amorphous phase of InGaZnO4 (3 K/ps quench), O atom (bonded to 3 In and 1 Ga; 3.25 Å from the defect) at an O vacancy holding one H (charge +1; as H on metal; the missing O was bonded to 2 In and 1 Ga; nearest metals Ga at 1.9 Å, In at 2.0 Å, In at 2.4 Å, Ga at 3.3 Å and Zn at 3.4 Å); HSE06 on r2SCAN geometries (remark: such values missed their lab check; a learned potential made the glass); electric quadrupole coupling constant C_Q of the O-17 nucleus: 4.87 MHz